DFT-PBE run on FeCo2Ni (space group P4/mmm, tetragonal) finished: lattice parameter along the a axis = 3.525 Å, c-axis lattice parameter = 3.567 Å, density ρ = 8.706 g cm⁻³, avg. NN distance rNN = 2.493 Å
DFT-r2SCAN run on Zr3Au4 (space group R-3, rhombohedral) finished: E_f = -0.6 eV/atom
DFT-PBEsol run on Sc3YIn2Ga3As9 (space group P31m) finished: density ρ = 5.946 g cm⁻³, avg. NN distance rNN = 2.697 Å, lattice parameter along the a axis = 6.667 Å, c-axis lattice parameter = 9.698 Å, mean distance d_avg of the 6 nearest atoms from the As site = 2.751 Å
DFT-PBEsol run on TaSi3C4 (space group Pm, monoclinic), P = 3 GPa finished: lattice parameter along the a axis = 5.254 Å, cell length b = 2.800 Å, c-axis lattice parameter = 6.603 Å, density ρ = 5.580 g cm⁻³, avg. NN distance rNN = 1.776 Å
DFT-r2SCAN run on Cs2LiCo3F12 (space group C2/m, monoclinic) finished: magnetic moment = 0.2 μB/atom
MACE-MPA-0+D3(BJ) (machine-learned potential) run on Se5S (space group C2, monoclinic) (remark: doubtful: it relaxed to a cell whose proportions differ from the given one's by over 8%) finished: bulk modulus = 19 GPa
rigid-ion Morse (force field) run on MgZn4O5 (space group R3m, rhombohedral), biaxially strained by +0.5% in the (0001) plane finished: strain energy per atom = 0.454 meV/atom, avg. in-plane stress (+ = tension) = 1.225 GPa
DFT-PBEsol run on ZrSiC2 (space group P3m1, trigonal), P3m1 site ordering, fraction of unlike pairs = 38% finished: E_f = 0.0 eV/atom
WC run on NiCuAl3 (space group P3m1, trigonal) finished: calculated energy gap = 0.0 eV
DFT-PBEsol run on CaNi2P2 (space group I4/mmm), on the lattice of LaNi2P2 (remark: without LO-TO splitting) finished: highest phonon wavenumber at q = 0 (without LO–TO splitting) = 305 cm-1
MACE-MPA-0 (machine-learned potential) run on KAlZr2O6 (space group P4/mmm, tetragonal) finished: E_f = -2.4 eV/atom
MACE-MPA-0+D3(BJ) (machine-learned potential) run on WS2 (space group P63/mmc, hexagonal), +2.4% strain applied along the [11-20] axis finished: strain energy per atom = 7.537 meV/atom, uniaxial tensile stress (negative in compression) = 5.467 GPa
DFT-r2SCAN run on β-pyrochlore CsOs2O6, biaxially strained by -3% in the (001) plane finished: average volume per atom = 14 Å³ per atom
DFT-PBE run on SnGe (space group P63/mmc, hexagonal) finished: lattice parameter along the a axis = 4.100 Å, c-axis lattice parameter = 6.903 Å, density ρ = 6.322 g cm⁻³, avg. NN distance rNN = 2.930 Å
MACE-MPA-0 (machine-learned potential) run on LuYSc2O6 (space group Imm2, orthorhombic) finished: lowest Γ-point phonon frequency excluding acoustic modes (imaginary reported as negative) = -100.8 cm-1
CHGNet 0.3.0 (machine-learned potential) run on SiC (space group P63/mmc, hexagonal), +2% strain applied along the [11-20] axis finished: lowest Γ-point phonon frequency excluding acoustic modes (imaginary reported as negative) = 211.5 cm-1